Simulation summary

## V2P (space group Pnma)
PBEsol+DMFT results
largest lasting moment of a d shell in the paramagnet: 0.212 μB
largest instantaneous moment of a d shell: 1.868 μB

## Sn2Ge5Se2Te5 (space group Cm, No. 8), substitutional S on the Se site (next to 6 Ge), site fraction 1/6
r2SCAN meta-GGA results
lattice constant a: 7.809 Å
lattice constant b: 4.192 Å
lattice constant c: 24.32 Å
mean distance from the doped site to its 6 nearest neighbours: 2.959 Å
change in volume per atom: -0.251 %

## Hf3Te (space group I-4), (110) surface, 7.9 Å film
r2SCAN meta-GGA results
mean distance to the nearest neighbour: 2.887 Å
distance between the film's outermost nuclei: 6.612 Å
shortest distance between two atoms: 2.779 Å

## LaCoC2 (space group Amm2, No. 38)
MGGAC results
density of states within about 0.4 eV of the Fermi level: 0.393 states/eV per atom

## Cd2Zn3S4Se (space group I-4m2, No. 119), (100) facet, 3.9 Å thick
GGA-PBEsol results
theoretical band gap: 2.22 eV

## Au5In5Sn2Bi3 (space group R3m, No. 160), substitutional Pt on the Au site (next to 3 Bi, 2 In and 3 Sn), 6.67% Pt doping
r2SCAN meta-GGA results
density of states within about 0.4 eV of the Fermi level: 0.391 states/eV per atom

## CrB-type ScSi, substitutional Bi on the Sc site, 12.5% Bi doping
HSE06 hybrid DFT results
density of states within about 0.4 eV of the Fermi level: 0.374 states/eV per atom

## CoAs2O6 (space group P-31m, No. 162), (11-20) facet, 9.6 Å thick
r2SCAN meta-GGA results
remark: not the ground state
electron affinity: 5.44 eV

## Au3InSb2 (space group I4/mmm, No. 139), (100) facet, 4.0 Å thick
r2SCAN meta-GGA results
surface energy: 0.45 J/m2

## V2TaNb2C5 (space group C2/m, No. 12)
GGA-PBEsol results
lowest optical phonon at the zone centre (negative if imaginary): 132.3 cm⁻¹

## SnGe5Se5Te (space group P3m1, No. 156), substitutional In on the Sn site, site fraction 1/4
SevenNet-l3i5 (machine-learned potential) results
substitution energy: 0.03 eV

## LaIr2Zn2B (space group P4/mmm, No. 123)
r2SCAN meta-GGA results
lattice constant a: 4.146 Å
lattice constant c: 5.735 Å

## Al5P2As2Sb (space group R3m)
SevenNet-l3i5 (machine-learned potential) results
shear modulus (Hill average): 31.30 GPa
Young's modulus (Hill average): 80.78 GPa
elastic constant C11: 111.8 GPa
elastic constant C12: 43.37 GPa
elastic constant C13: 37.96 GPa
elastic constant C33: 115.8 GPa

## LaB2C (space group R-3m, No. 166), substitutional Y on the La site (3-fold site), site fraction 1/6
GGA-PBEsol results
density of states within about 0.4 eV of the Fermi level: 0.286 states/eV per atom

## Mg3Y2CuAu (space group Amm2)
GGA-PBEsol results
formation energy: -0.33 eV/atom

## PtGeSb (space group P21/c)
PET-OMat-S (machine-learned potential) results
lowest optical phonon at the zone centre (negative if imaginary): 57.27 cm⁻¹

## Tl3PO4 (space group P63, No. 173), substitutional Ge on the P site, site fraction 1/4
PET-OMat-S (machine-learned potential) results
substitution energy: 4.06 eV

## Fe12CoNi3 (space group Pm-3m, No. 221)
HSE06 hybrid DFT results
remark: doubtful: it includes the strain energy of another functional's geometry
formation energy: -0.13 eV/atom

## Sn2PtS5Se (space group Cm, No. 8)
vdW-DF-C09 results
electron effective mass: 0.74 m_e

## ZnBi2MnO6 (space group R3), neutral H interstitial, 30-atom cell
r²SCAN+rVV10 results
net spin moment of the cell: 10 μB
largest spin moment on one atom: 3.349 μB

## CaFeCoC2 (space group I-4m2, No. 119)
DFT-LDA results
remark: doubtful: it includes the strain energy of another functional's geometry
formation energy: -0.26 eV/atom

## BaZn2AsSb (space group P4/nmm, No. 129), (100) facet, 9.7 Å thick
r²SCAN+SOC results
work function: 3.42 eV

## Pt2CuAl3 (space group P-4m2, No. 115), substitutional Ga on the Al site (next to 4 Pt), site fraction 1/12
r2SCAN meta-GGA results
density of states within about 0.4 eV of the Fermi level: 0.367 states/eV per atom

## HgZn2Se3 (space group Cc), (010) surface, 12.3 Å film
r²SCAN+rVV10 results
ionization potential: 5.82 eV